DFT results

Task: estimate the r2SCAN result for Hg4Tl8TeSeO2 (C2/m) (remark: doubtful: it relaxed to a cell whose proportions differ from the given one's by over 8%).
Answer: energy of mixing from Hg2Tl4SeO and Hg2Tl4TeO in the P2/m structure 4.937 meV/atom